Computed values

LAK predicts that Zr₂Ni₂Sn in P4/mbm (r2SCAN-optimized geometry) has a specific Sharvin conductance, (001) plane of 0.714 ×10¹⁵ S/m², a specific Sharvin conductance, (100) plane of 0.260 ×10¹⁵ S/m², a specific Sharvin conductance, (110) plane of 0.247 ×10¹⁵ S/m², a specific Sharvin conductance, (101) plane of 0.654 ×10¹⁵ S/m² and a specific Sharvin conductance, (111) plane of 0.607 ×10¹⁵ S/m².
DFT-r2SCAN predicts that Rb2Au3Tl in Pmma (r2SCAN structure, axes a < b < c) has a specific Sharvin conductance, (111) plane of 0.0821 ×10¹⁵ S/m².
TASK gives AgCd in Pm-3m (remark: not checked against measurements; the lattice has imaginary phonons at 295 K in one or more functionals) a specific Sharvin conductance, (001) plane of 0.834 ×10¹⁵ S/m², a specific Sharvin conductance, (110) plane of 0.810 ×10¹⁵ S/m², a specific Sharvin conductance, (111) plane of 0.859 ×10¹⁵ S/m² and an average Sharvin conductance per unit area over all plane orientations of 0.831 ×10¹⁵ S/m².
DFT-HSE06 gives SrAl₂ in Imma (relaxed using the r2SCAN functional, a the shortest axis and b the longest) a specific Sharvin conductance, (001) plane of 0.0964 ×10¹⁵ S/m², a specific Sharvin conductance, (100) plane of 0.161 ×10¹⁵ S/m², a specific Sharvin conductance, (010) plane of 0.0905 ×10¹⁵ S/m², a specific Sharvin conductance, (110) plane of 0.149 ×10¹⁵ S/m², a specific Sharvin conductance, (101) plane of 0.150 ×10¹⁵ S/m² and a specific Sharvin conductance, (011) plane of 0.0986 ×10¹⁵ S/m².
DFT-HSE06 gives BaNi₂Si₂ in Cmcm (r2SCAN-optimized geometry with lattice parameters b < a < c) a specific Sharvin conductance, (111) plane of 0.292 ×10¹⁵ S/m².
LAK gives ZrPdSb in Pnma (r2SCAN structure, axes b < a < c) a specific Sharvin conductance, (001) plane of 0.254 ×10¹⁵ S/m², a specific Sharvin conductance, (100) plane of 0.311 ×10¹⁵ S/m², a specific Sharvin conductance, (010) plane of 0.232 ×10¹⁵ S/m², a specific Sharvin conductance, (110) plane of 0.255 ×10¹⁵ S/m², a specific Sharvin conductance, (101) plane of 0.311 ×10¹⁵ S/m² and a specific Sharvin conductance, (011) plane of 0.239 ×10¹⁵ S/m².
r2SCAN with spin–orbit coupling predicts that LuMo6Se8 in R-3 (r2SCAN structure) has a specific Sharvin conductance, (0001) plane of 0.229 ×10¹⁵ S/m², a specific Sharvin conductance, (101̄0) plane of 0.0864 ×10¹⁵ S/m², a specific Sharvin conductance, (112̄0) plane of 0.0874 ×10¹⁵ S/m² and a specific Sharvin conductance, (101̄1) plane of 0.146 ×10¹⁵ S/m².
LAK predicts that IrPdB in Fdd2 (r2SCAN structure, axes c < a < b) has a specific Sharvin conductance, (001) plane of 0.487 ×10¹⁵ S/m², a specific Sharvin conductance, (100) plane of 0.480 ×10¹⁵ S/m², a specific Sharvin conductance, (010) plane of 0.327 ×10¹⁵ S/m², a specific Sharvin conductance, (110) plane of 0.437 ×10¹⁵ S/m², a specific Sharvin conductance, (101) plane of 0.479 ×10¹⁵ S/m² and a specific Sharvin conductance, (011) plane of 0.451 ×10¹⁵ S/m².
DFT-HSE06 predicts that LaIr₄B₄ in P4₂/n (r2SCAN-optimized geometry) has a specific Sharvin conductance, (001) plane of 0.375 ×10¹⁵ S/m², a specific Sharvin conductance, (100) plane of 0.137 ×10¹⁵ S/m², a specific Sharvin conductance, (110) plane of 0.141 ×10¹⁵ S/m², a specific Sharvin conductance, (101) plane of 0.339 ×10¹⁵ S/m² and a specific Sharvin conductance, (111) plane of 0.312 ×10¹⁵ S/m².
r2SCAN with spin–orbit coupling predicts that SrRh₆As₄ in P6̄m2 (r2SCAN-optimized geometry) has a specific Sharvin conductance, (0001) plane of 0.387 ×10¹⁵ S/m², a specific Sharvin conductance, (101̄0) plane of 0.380 ×10¹⁵ S/m², a specific Sharvin conductance, (112̄0) plane of 0.388 ×10¹⁵ S/m² and a specific Sharvin conductance, (101̄1) plane of 0.383 ×10¹⁵ S/m².
r2SCAN with spin–orbit coupling predicts that 1T-HfTe₂ in P3̄m1 (r2SCAN-optimized geometry) (remark: without dispersion, so weakly bound layers or chains may lie too far apart; it has a gap, or nearly one, in some functional, so may be no metal; the lattice has imaginary phonons at 295 K in one or more functionals) has a specific Sharvin conductance, (0001) plane of 0.0271 ×10¹⁵ S/m², a specific Sharvin conductance, (101̄0) plane of 0.0750 ×10¹⁵ S/m², a specific Sharvin conductance, (112̄0) plane of 0.0762 ×10¹⁵ S/m² and a specific Sharvin conductance, (101̄1) plane of 0.0694 ×10¹⁵ S/m².
LAK predicts that Lu₃Pd₂Ga₉ in Immm (r2SCAN-optimized geometry with lattice parameters a < b < c) has a specific Sharvin conductance, (001) plane of 0.169 ×10¹⁵ S/m², a specific Sharvin conductance, (100) plane of 0.221 ×10¹⁵ S/m², a specific Sharvin conductance, (010) plane of 0.190 ×10¹⁵ S/m², a specific Sharvin conductance, (110) plane of 0.224 ×10¹⁵ S/m², a specific Sharvin conductance, (101) plane of 0.215 ×10¹⁵ S/m² and a specific Sharvin conductance, (011) plane of 0.199 ×10¹⁵ S/m².
r2SCAN with spin–orbit coupling gives ZrBe₂ in P6/mmm (r2SCAN-optimized geometry) (remark: the lattice has imaginary phonons at 295 K in one or more functionals) a specific Sharvin conductance, (0001) plane of 0.940 ×10¹⁵ S/m², a specific Sharvin conductance, (101̄0) plane of 0.640 ×10¹⁵ S/m², a specific Sharvin conductance, (112̄0) plane of 0.657 ×10¹⁵ S/m² and a specific Sharvin conductance, (101̄1) plane of 0.834 ×10¹⁵ S/m².
r2SCAN with spin–orbit coupling gives TiRuP in P6̄2m (r2SCAN-optimized geometry) a specific Sharvin conductance, (0001) plane of 0.726 ×10¹⁵ S/m², a specific Sharvin conductance, (101̄0) plane of 0.313 ×10¹⁵ S/m², a specific Sharvin conductance, (112̄0) plane of 0.310 ×10¹⁵ S/m² and a specific Sharvin conductance, (101̄1) plane of 0.637 ×10¹⁵ S/m².
RPBE predicts that Ru₂Si in Pnma (remark: not checked against measurements) has a specific Sharvin conductance, (001) plane of 0.535 ×10¹⁵ S/m², a specific Sharvin conductance, (100) plane of 0.499 ×10¹⁵ S/m², a specific Sharvin conductance, (010) plane of 0.736 ×10¹⁵ S/m², a specific Sharvin conductance, (110) plane of 0.643 ×10¹⁵ S/m², a specific Sharvin conductance, (101) plane of 0.541 ×10¹⁵ S/m² and a specific Sharvin conductance, (011) plane of 0.680 ×10¹⁵ S/m².
LAK predicts that YAlSi in Cmcm (relaxed using the r2SCAN functional, a the shortest axis and b the longest) has a specific Sharvin conductance, (001) plane of 0.368 ×10¹⁵ S/m², a specific Sharvin conductance, (100) plane of 0.503 ×10¹⁵ S/m², a specific Sharvin conductance, (010) plane of 0.260 ×10¹⁵ S/m², a specific Sharvin conductance, (110) plane of 0.477 ×10¹⁵ S/m², a specific Sharvin conductance, (101) plane of 0.452 ×10¹⁵ S/m² and a specific Sharvin conductance, (011) plane of 0.356 ×10¹⁵ S/m².
LAK predicts that B33 TiNi (relaxed using the r2SCAN functional, a the shortest axis and b the longest) has a specific Sharvin conductance, (001) plane of 0.358 ×10¹⁵ S/m², a specific Sharvin conductance, (100) plane of 0.401 ×10¹⁵ S/m², a specific Sharvin conductance, (010) plane of 0.290 ×10¹⁵ S/m², a specific Sharvin conductance, (110) plane of 0.393 ×10¹⁵ S/m², a specific Sharvin conductance, (101) plane of 0.419 ×10¹⁵ S/m² and a specific Sharvin conductance, (011) plane of 0.351 ×10¹⁵ S/m².
LAK gives HfOsSi in Ima2 (r2SCAN-optimized geometry with lattice parameters c < a < b) a specific Sharvin conductance, (001) plane of 0.152 ×10¹⁵ S/m², a specific Sharvin conductance, (100) plane of 0.316 ×10¹⁵ S/m², a specific Sharvin conductance, (010) plane of 0.113 ×10¹⁵ S/m², a specific Sharvin conductance, (110) plane of 0.288 ×10¹⁵ S/m², a specific Sharvin conductance, (101) plane of 0.250 ×10¹⁵ S/m² and a specific Sharvin conductance, (011) plane of 0.152 ×10¹⁵ S/m².
r2SCAN with spin–orbit coupling gives Mg3In in R-3m (r2SCAN structure) a specific Sharvin conductance, (0001) plane of 0.570 ×10¹⁵ S/m², a specific Sharvin conductance, (101̄0) plane of 0.565 ×10¹⁵ S/m², a specific Sharvin conductance, (112̄0) plane of 0.567 ×10¹⁵ S/m² and a specific Sharvin conductance, (101̄1) plane of 0.568 ×10¹⁵ S/m².
DFT-HSE06 predicts that CaAuIn2 in Cmcm (r2SCAN structure, axes a < c < b) has a specific Sharvin conductance, (001) plane of 0.353 ×10¹⁵ S/m², a specific Sharvin conductance, (100) plane of 0.409 ×10¹⁵ S/m², a specific Sharvin conductance, (010) plane of 0.318 ×10¹⁵ S/m², a specific Sharvin conductance, (110) plane of 0.400 ×10¹⁵ S/m², a specific Sharvin conductance, (101) plane of 0.401 ×10¹⁵ S/m² and a specific Sharvin conductance, (011) plane of 0.355 ×10¹⁵ S/m².
DFT-r2SCAN gives LiCu₂P₂ in I4/mmm (r2SCAN-optimized geometry) a specific Sharvin conductance, (001) plane of 0.431 ×10¹⁵ S/m², a specific Sharvin conductance, (100) plane of 0.410 ×10¹⁵ S/m², a specific Sharvin conductance, (110) plane of 0.447 ×10¹⁵ S/m², a specific Sharvin conductance, (101) plane of 0.428 ×10¹⁵ S/m² and a specific Sharvin conductance, (111) plane of 0.441 ×10¹⁵ S/m².
LAK gives CaIrIn4 in Pmma (r2SCAN structure, axes b < c < a) a specific Sharvin conductance, (001) plane of 0.206 ×10¹⁵ S/m², a specific Sharvin conductance, (100) plane of 0.205 ×10¹⁵ S/m², a specific Sharvin conductance, (010) plane of 0.308 ×10¹⁵ S/m², a specific Sharvin conductance, (110) plane of 0.294 ×10¹⁵ S/m², a specific Sharvin conductance, (101) plane of 0.215 ×10¹⁵ S/m² and a specific Sharvin conductance, (011) plane of 0.294 ×10¹⁵ S/m².
DFT-r2SCAN gives Pd3As in I-4 (r2SCAN structure) a specific Sharvin conductance, (001) plane of 0.393 ×10¹⁵ S/m², a specific Sharvin conductance, (100) plane of 0.249 ×10¹⁵ S/m², a specific Sharvin conductance, (110) plane of 0.253 ×10¹⁵ S/m², a specific Sharvin conductance, (101) plane of 0.373 ×10¹⁵ S/m² and a specific Sharvin conductance, (111) plane of 0.360 ×10¹⁵ S/m².
LAK predicts that La₂IrIn₈ in P4/mmm (r2SCAN-optimized geometry) has a specific Sharvin conductance, (001) plane of 0.265 ×10¹⁵ S/m², a specific Sharvin conductance, (100) plane of 0.462 ×10¹⁵ S/m², a specific Sharvin conductance, (110) plane of 0.484 ×10¹⁵ S/m², a specific Sharvin conductance, (101) plane of 0.450 ×10¹⁵ S/m² and a specific Sharvin conductance, (111) plane of 0.471 ×10¹⁵ S/m².
r2SCAN with spin–orbit coupling gives C15 CaPd2 in Fd-3m (r2SCAN structure) a specific Sharvin conductance, (001) plane of 0.466 ×10¹⁵ S/m², a specific Sharvin conductance, (110) plane of 0.469 ×10¹⁵ S/m² and a specific Sharvin conductance, (111) plane of 0.460 ×10¹⁵ S/m².
LAK predicts that bcc Ta (r2SCAN-optimized geometry) has a specific Sharvin conductance, (001) plane of 1.69 ×10¹⁵ S/m², a specific Sharvin conductance, (110) plane of 1.63 ×10¹⁵ S/m² and a specific Sharvin conductance, (111) plane of 1.63 ×10¹⁵ S/m².
LAK gives ZrBi in Cmcm (r2SCAN-optimized geometry with lattice parameters a < b < c) a specific Sharvin conductance, (111) plane of 0.245 ×10¹⁵ S/m².
DFT-HSE06 predicts that Pt₃Ga in P4/mbm (r2SCAN-optimized geometry) has a specific Sharvin conductance, (001) plane of 0.387 ×10¹⁵ S/m², a specific Sharvin conductance, (100) plane of 0.526 ×10¹⁵ S/m², a specific Sharvin conductance, (110) plane of 0.530 ×10¹⁵ S/m², a specific Sharvin conductance, (101) plane of 0.509 ×10¹⁵ S/m² and a specific Sharvin conductance, (111) plane of 0.514 ×10¹⁵ S/m².
DFT-r2SCAN predicts that skutterudite NiSb₃ (r2SCAN-optimized geometry) has a specific Sharvin conductance, (001) plane of 0.410 ×10¹⁵ S/m², a specific Sharvin conductance, (110) plane of 0.440 ×10¹⁵ S/m² and a specific Sharvin conductance, (111) plane of 0.450 ×10¹⁵ S/m².